Computed values

1. RaSrSbH (space group P4/nmm), (001) surface: r²SCAN+rVV10 ionization potential 2.42 eV
2. SrCuC (space group #12): r2SCAN cell volume per atom 20.6 A^3/atom
3. diamond (C) containing 10^19 B atoms/cm³, synthesized in 10^−1 bar of hydrogen at 1700 °C and subsequently heat-treated at 600 °C: VASP (PBEsol) (remark: hydrogen from H2 or its compound with the anion, whichever gives it the lower chemical potential; in holes, at the solubility limit) base-10 logarithm of the doping limit per cm³ 20.32
4. (100) half-Heusler yttrium palladium bismuthide surface: r²SCAN+rVV10 surface formation energy 1.23 J m⁻²
5. (100) BeInF3 surface (space group #29): r²SCAN+rVV10 surface formation energy 0.31 J m⁻²
6. Al9Ga27N36 doped with carbon: HSE06 configuration-coordinate curves (equal parabolas), with PBE+U band edges corrected to HSE06 activation energy for hole capture 0.274 eV
7. H2N–Si–O–Si–Cl surface dimer: r²SCAN ΔSCF with a full core hole core-level shift (CLS) of O 1s -0.87 eV, Si 2p chemical shift for the left atom 1.18 eV, shift in 2p binding energy of the Si atom on the right 1.75 eV
8. Ge in Si(001) at +3.5% strain under Cl at Δμ = −0.3 eV: VASP (PBE) surface free energy 0.623 J m⁻², clearing threshold in Δμ -0.905 eV, mean value of the surface stress 0.132 N/m, phase-boundary distance 0.57 eV, segregation energy E_seg -0.0518 eV
9. Li2BN2 (space group #139): PBE largest local moment 0.23 μ_B, μ_0M_s 0.19 T, abs((N_↑ − N_↓)/(N_↑ + N_↓)) at E_F 93 %, energy of the lowest non-ferromagnetic order relative to the ferromagnetic state 0.0 meV per magnetic atom
10. (001) Dy2NiSi2 surface (space group #71): r2SCAN surface formation energy 1.65 J m⁻²
11. OsRh3 (space group R-3m): PBE density 14.68 g/cm³, formation energy with respect to competing phases 21 meV/atom, E_coh 6.38 eV/atom, density of states at the Fermi energy 1.21 per eV per atom
12. CoIrCl6 (space group #15): HSE06 calculated minimum direct band gap 2.42 eV
13. Al47In1N48 doped with sulfur: HSE (32% exact exchange) energy referenced to the fully relaxed bulk binaries 13 meV per cation
14. Al2CCl2 (space group #166): optB86b-vdW total magnetic moment per atom 0.00 Bohr magnetons per atom
15. Tl7Sm6SnSe14 (space group #148): r²SCAN+rVV10 (remark: 4f moments left out) total magnetic moment per atom 0.00 Bohr magnetons per atom
16. LaCBr (space group #12): r²SCAN+rVV10 energy of exfoliation 12.8 meV/Å²
17. GaSe, doped with 10^18.05 cm⁻³ Zn and 10^20.7 cm⁻³ Te, grown at 900 °C with anion share 0.8: HSE06 defect energies in mass action log10 of the p-type carrier density in 1/cm³ 16.24, chemical potential excess over saturation -0.0326 eV
18. Ir4ZnB3 (space group #38): r2SCAN density 15.65 g/cm³, formation energy with respect to competing phases 2 meV/atom, E_coh 6.34 eV/atom, density of states at the Fermi energy 0.27 per eV per atom
19. CsPt2 (space group #191): PBEsol (remark: the magnetic order is undecided) largest local moment 0.34 μ_B, μ_0M_s 0.00 T, abs((N_↑ − N_↓)/(N_↑ + N_↓)) at E_F 0.0 %, energy of the lowest non-ferromagnetic order relative to the ferromagnetic state -1 meV per magnetic atom
20. Ag2Cd3 (space group #164): r²SCAN+rVV10 cell volume per atom 19.2 A^3/atom
21. ATO-framework SiO2 at T = 203 K and P = 6 bar: PBE-D3(BJ) energy ΔE above the quartz-type phase 8.5 kJ/mol per T
22. (001) SnGeO2 surface (space group #4): HSE06, with the vacuum from r²SCAN+rVV10 ionization energy I from DFT-HSE06 5.48 eV, EA (HSE06) 3.05 eV
23. Th3Co3Sb4 (space group #220): r²SCAN+rVV10 density 10.24 g/cm³, formation energy with respect to competing phases 56 meV/atom, E_coh 5.25 eV/atom, density of states at the Fermi energy 0.88 per eV per atom
24. HgIn2Se4 (space group I-4), (100) surface: HSE06, with the vacuum from r²SCAN+rVV10 HSE06 ionisation potential (IP) for the lowest-energy facet 6.58 eV, EA (HSE06) 5.11 eV